First-principles data

Si (Fd-3m), Lomer edge dislocation with an N interstitial, Burgers vector 1/2⟨110⟩, line along ⟨110⟩, glide plane (001), core structure: 5/7 ring, one defect per 15.4 Å of line by r²SCAN (remark: the crystal between the cell's cores is strongly sheared) -> d_NN(N), bulk, q = 0 1.72 angstrom, Löwdin atomic charge on N in the bulk (q = 0) -0.94 e, Hirshfeld magnetic moment of N in the bulk in charge state 0 0.04 μB, ΔV_rel (bulk, q = 0) 4.6 Å^3
SiC (F-43m), nitrogen on the carbon sublattice at the C-core Lomer dislocation, Burgers vector 1/2⟨110⟩, line along ⟨110⟩, glide plane (001), core structure: 5/7 ring, one defect per 12.3 Å of line by r²SCAN (remark: the crystal between the cell's cores is strongly sheared) -> d_NN(N), bulk, q = +1 1.91 angstrom, Löwdin atomic charge on N in the bulk (q = +1) -0.86 e
Fe (Im-3m), interstitial N at the 1/2⟨111⟩ screw dislocation, Burgers vector 1/2⟨111⟩, line along ⟨111⟩, one defect per 7.4 Å of line by RPBE -> distance between N and its closest neighboring atom in the bulk 1.77 angstrom, Löwdin atomic charge on N (bulk) -0.88 e
Al (Fm-3m), N_i at the 1/2⟨110⟩ 60° dislocation, b = 1/2⟨110⟩, ξ ∥ ⟨110⟩, (111) glide plane, defect repeated periodically every 8.5 Å along the line by PBEsol -> distance between N and its closest neighboring atom in the bulk 1.86 angstrom, Löwdin atomic charge on N (bulk) -0.94 e
Ge (Fd-3m), 30° Shockley partial dislocation with an N interstitial, Burgers vector 1/6⟨112⟩, line along ⟨110⟩, glide plane (111), core structure: glide set, with its core atoms paired along the line, one defect per 16.1 Å of line by r²SCAN -> N nearest-neighbour distance at the dislocation core (q = -1) 1.86 angstrom, Löwdin charge on N at the dislocation core in charge state -1 -0.79 e, distance from the dislocation core center to the most stable site, q = -1 1.8 angstrom, excess Voronoi volume of its most stable site in the clean dislocation core, for charge state -1 2.6 %